Simulation summary

the fcc Ir(111) / D513 Ni2Al3(11-20) junction (layers listed bottom to top, 11:2 commensurate supercell, up to 2.6% strain, close-packed directions misaligned by 2° between successive crystals) was studied in r2SCAN + Landauer transport (remark: this method missed its lab check on sharp joins of pure metals; an idealized interface), where its specific resistance equals 1.49 fΩ m², its mean electron reflection probability (incident from the lower Ir) equals 80.4 %, its mean electron reflection probability (incident from the upper Ni2Al3) equals 31.8 % and its Landauer conductance per area equals 0.3775 ×10¹⁵ S/m².
the gas-phase dissociative electron attachment e⁻ + SnCl2(NHMe2) → SnCl(NHMe2)⁻ (as loosely held pieces) + Cl was studied in r2SCAN-D4//ωB97X-D3(BJ) (remark: not checked against measurements), where its thermochemical threshold energy at 0 K equals 3.40 eV.
Al on Sn's site in rutile SnO2 in P42/mnm (in its lowest form at each charge) was studied in HSEsol (remark: the supercell may bias an open shell's anisotropy; not checked against measurements), where its slope of the formation energy with tensile biaxial strain in the (001) plane (charge +1, Fermi level at the valence band top) equals 69 meV/%, its slope of the formation energy with tensile strain under uniaxial stress along [100] (charge +1, Fermi level at the valence band top, minimum over orientations) equals 10 meV/% and its slope of the formation energy with tensile strain under uniaxial stress along [100] (charge +1, Fermi level at the valence band top, maximum over orientations) equals 18 meV/%.
Within ωB97M-V//PBE0-D3(BJ), the gas-phase reaction Sb(NMe2)3 + H2O → Sb(NMe2)2(OH) + HNMe2 (remark: not checked against measurements) is found to have a reaction enthalpy at 298 K of -27.6 kJ/mol, a Gibbs energy of reaction at 298 K and 1 bar of -37 kJ/mol, a Gibbs energy of reaction at 500 K and 1 bar of -44 kJ/mol and a Gibbs energy of reaction at 700 K and 1 bar of -52 kJ/mol.
Within DFT-r2SCAN, interstitial H in amorphous In-Ga-Zn oxide (In:Ga:Zn = 4:1:1) (mean over samples) (remark: a learned potential made the glass; not checked against measurements; the RPA puts such levels lower in energy) is found to have a transition level below conduction band (+1/-1, between each charge's most stable site, counting only the hydride at -1) of -1.23 eV.
gaseous Rh(allyl)(CO) (name: (allyl)(carbonyl)rhodium) was studied in ωB97M-V//ωB97X-D3(BJ) (remark: not checked against measurements), where its vertical ionization energy equals 7.50 eV, its adiabatic ionization energy equals 7.26 eV, its vertical electron affinity equals 0.53 eV, its adiabatic electron affinity equals 0.78 eV and its anion vertical detachment energy equals 1.02 eV.
Within PBEsol ΔSCF on r2SCAN+rVV10 geometries, a surface Mo atom (bonded to 10 Mo, and to 2 Cl of the adsorbate; 0.1 Å above the adsorbate-free surface's top heavy atom) beside reacted GaCl3 (split into Ga (on Mo) and 3 × Cl (on Mo)) on clean Mo(110) (at a coverage of 0.89/nm²) (remark: its lab check passed, but had no case like this; other products may be lower) is found to have a core-level Mo 3d5/2 binding energy (from the Fermi level, calibrated to one measured line) of 227.84 eV and a core-level Mo 3d5/2 binding-energy shift (relative to the substrate's own line) of -0.05 eV.
Within r2SCAN ΔSCF, an O atom (neighbours Ga at 1.82 Å (which has 4 O), Ga at 1.93 Å (5 O), In at 2.19 Å (5 O); 3.68 Å from the defect) at interstitial H (charge -1; as H on metal; nearest metals In at 1.8 Å, In at 2.1 Å, Zn at 2.5 Å, Ga at 2.5 Å and Zn at 3.2 Å) in a-InGaZnO (In:Ga:Zn = 4:2:3) (remark: not checked against measurements; a learned potential made the glass; usually not the lowest form at this charge; without the cell's charged background, about 0.2 eV higher per unit of positive charge) is found to have a core-level O 1s binding-energy shift (relative to its element's mean in the defect-free film) of -0.18 eV.
N on O's site in amorphous In-Zn oxide (In:Zn = 1:3) (at an O site originally bonded to Zn at 1.92 Å, Zn at 1.96 Å, Zn at 1.99 Å, Zn at 2.02 Å) was studied in DFT-HSE06 (remark: a learned potential made the glass; not checked against measurements, and a related check on crystals missed; a single hole may be bound too weakly; one site in one model), where its effective correlation energy U equals -0.22 eV.
Within DD-RSH-CAM, Re on Si's site in alpha-Si3N4 in P31c (on the 6c site with 4 N neighbours at a mean 1.74 Å) is found to have a distance from the Re atom to its nearest neighbour, N (charge +3) of 1.79 Å, a displacement of the Re atom from the lattice site (charge +3) of 0.08 Å, a distance from the Re atom to its nearest neighbour, N (charge +2) of 1.83 Å, a displacement of the Re atom from the lattice site (charge +2) of 0.15 Å, a distance from the Re atom to its nearest neighbour, N (charge +1) of 1.86 Å and a displacement of the Re atom from the lattice site (charge +1) of 0.23 Å.
A pair made of a germanium vacancy and a germanium vacancy ($\mathrm{V_{Ge}}$–$\mathrm{V_{Ge}}$) in Ge (at the measured lattice, charge -1, spin 1/2, about Cs symmetry, nucleus: Ge with 4 Ge at 2.45 to 2.54 Å, 3.97 Å from the atom with the most spin, mean of 2 alike) was studied in DFT-HSE06 (remark: this charge is never the stable one; may be spin-contaminated), where its net spin on the atom (in its Voronoi cell) equals 0.024 electrons, its net s spin on the atom (in its PAW sphere) equals 0.003 electrons and its net p spin on the atom (in its PAW sphere) equals 0.009 electrons.
Within detailed balance with unit sticking on rev-vdW-DF2, Zn(C2H5)(hfac) adsorbed on Ru(0001) (hfac: hexafluoroacetylacetonate) (remark: this method missed its lab check on binding energies) is found to have a log10 of the desorption rate constant in s⁻¹ (200 °C) of -11.6, a log10 of the desorption rate constant in s⁻¹ (300 °C) of -6.1 and a log10 of the desorption rate constant in s⁻¹ (400 °C) of -2.3.
an isolated neutral V–Cd atom pair (head-on approach along the lowest potential curve found, at the stated c.m. energy) was studied in scalar-relativistic MP2 (remark: not checked against measurements), where its distance of closest approach (at 1000 eV) equals 0.604 Å and its distance of closest approach (at 3000 eV) equals 0.4199 Å.
Within LAK on r2SCAN geometries, an In atom (bonded to 5 O; to 6 O without the defect; 3.66 Å from the defect) at an O vacancy holding two H (charge 0; as two H on metals; the missing O was bonded to 2 In and 2 Zn; nearest metals In at 2.0 Å, Zn at 2.2 Å, In at 2.3 Å, Zn at 2.5 Å and Zn at 3.5 Å) in low-density a-InGaZnO$_4$ model with ρ = 5.53 g·cm⁻³ (remark: such values missed their lab check, which had only other elements; a learned potential made the glass) is found to have a quadrupole coupling C_Q of ¹¹⁵In of -283 MHz.
the reaction 2 Ni(CH2CHCH2)Cp(g) + SiH4(g) → Ni2Si(s) + 2 CpH(g) + 2 CH3CHCH2(g) was studied in r2SCAN+rVV10//rev-vdW-DF2 (remark: this method missed its lab check, putting depositions too far uphill), where its electronic reaction energy equals -3.74 eV, its reaction free energy with each gas at 1 bar (200 °C) equals -4.35 eV, its reaction free energy with each gas at 1 bar (300 °C) equals -4.54 eV and its reaction free energy with each gas at 1 bar (400 °C) equals -4.71 eV.
an unsupported ($\bar{1}$11) nanosheet comprising 5 cationic layers of m-HfO$_2$ (P21/c) (5 H$_2$O(ads) per side per cell, cell area 44 Å²) was studied in one-shot HSE06 on r2SCAN+rVV10 orbitals and geometries (remark: not checked against measurements; some molecules are loosely bound and turn easily; sensitive to the arrangement of H; the k-mesh can miss a band edge), where its ionisation energy (mean of both faces) equals 7.32 eV, its electron affinity (mean of both faces) equals 1.46 eV and its computed band gap (counting any surface states) equals 5.86 eV.
An O atom (bonded to 3 In; 2.40 Å from the defect) at interstitial H (charge -1; as a hydroxyl; nearest metals In at 2.6 Å, Ga at 2.6 Å, In at 2.8 Å, In at 2.8 Å and In at 3.1 Å) in non-crystalline In-Ga oxide of metal composition In:Ga = 3:1 was studied in DFT-r2SCAN (remark: such values missed their lab check; a learned potential made the glass; it may ionize in a larger cell; metals trap two of the electrons, and in HSE06 such forms are almost never as stable as charge +1; includes a lasting rearrangement of the glass), where its quadrupole coupling C_Q of ¹⁷O equals 4.42 MHz and its field-gradient asymmetry η equals 0.49.
A pair made of a platinum substitutional and an arsenic substitutional ($\mathrm{Pt_{Si}}$–$\mathrm{As_{Si}}$) in Si (charge -1, spin 1, about C3v symmetry, nucleus: Si with 4 Si at 2.36 Å, 5.93 Å from the atom with the most spin, mean of 6 alike) was studied in r2SCAN on HSE06 geometries (remark: the ground state is unsure; sensitive to the k-mesh; the isotropic part lacks core polarization), where its isotropic ²⁹Si hyperfine coupling a equals -23.9 MHz and its axial ²⁹Si hyperfine coupling b (A∥ = a + 2b) equals -2.11 MHz.
EtNH2 adsorbed on bare RuAl(110) (molecularly adsorbed at 1.00 per nm²) was studied in r2SCAN+rVV10, where its deformation energy of the surface equals 0.08 eV, its deformation energy of the adsorbate equals 0.04 eV, its interaction energy of the deformed adsorbate and surface equals -1.60 eV and its nonlocal dispersion term of the adsorption energy equals -0.32 eV.
The reaction [C2H3O2]* + Hf(MeCp)2Me(OMe) → Me* + [C2H3O2]Hf(MeCp)2(OMe)* (Hf(MeCp)2Me(OMe) = methoxo(methyl)bis(methylcyclopentadienyl)hafnium) at a full inhibitor layer of acetic acid (bound by AcOH → C2H3O2* + ½ H2; 6.7 per nm²), less one molecule per cell, on bare Cu(111) (1.48 nm² cell) was studied in r2SCAN+rVV10 (remark: an unconfirmed saddle), where its Bader charge of the reacting Cu atom at the transition state equals 0.16 e, its Bader charge of the reacting O atom at the transition state equals -1.30 e, its Bader charge of the reacting Hf atom at the transition state equals 2.37 e and its Bader charge of the reacting C atom at the transition state equals -0.50 e.
Within DFT-r2SCAN, C on O's site next to C on O's site in α-Al2O3 in R-3c (charge +2, C1 symmetry, atom: one of the defect's two C, with 1 C and 3 Al as neighbours) is found to have a single-atom (Einstein) wavenumber (stiffest axis, with all other atoms held) of 1323 cm-1, a single-atom (Einstein) wavenumber (middle axis, with all other atoms held) of 671 cm-1 and a single-atom (Einstein) wavenumber (softest axis, with all other atoms held) of 532 cm-1.
Within DFT-r2SCAN, an In atom (with a share of the trapped electrons; neighbours O at 2.09, 2.12, 2.19 and 2.53 Å; nearest metal In at 2.93 Å; 4.32 Å from the defect) at interstitial H (charge -1; as a hydroxyl; nearest metals Ga at 2.5 Å, Ga at 2.6 Å, In at 2.7 Å, In at 2.7 Å and In at 2.8 Å) in a-InGaZnO (In:Ga:Zn = 2:1:1) (remark: such values missed their lab check, which had only other elements; a learned potential made the glass; metals trap two of the electrons, and in HSE06 such forms are almost never as stable as charge +1; includes a lasting rearrangement of the glass) is found to have a quadrupole coupling C_Q of ¹¹⁵In of -244 MHz and a field-gradient asymmetry η of 0.54.
Within LAK on r2SCAN geometries, an In atom (bonded to 5 O; 3.60 Å from the defect) at an O vacancy (charge +2; the missing O was bonded to 2 In and 1 Zn; nearest metals Zn at 2.1 Å, In at 2.4 Å, In at 2.4 Å, Zn at 3.0 Å and In at 3.3 Å) in amorphous In-Ga-Zn oxide (In:Ga:Zn = 5:1:6) (remark: such values missed their lab check, which had only other elements; a learned potential made the glass; includes a lasting rearrangement of the glass) is found to have a quadrupole coupling C_Q of ¹¹⁵In of 168 MHz.
Within scalar-relativistic Hartree-Fock, an isolated neutral Cl–Ti atom pair (head-on approach along the lowest potential curve found, at the stated c.m. energy) (remark: not checked against measurements) is found to have a distance of closest approach (at 1000 eV) of 0.467 Å and a distance of closest approach (at 3000 eV) of 0.3049 Å.